Calculated properties

At the r2SCAN level, AlCNb₂ MAX phase (P6₃/mmc, no. 194) shows a DOS within ~0.2 eV of EF of 0.376 states/eV per atom.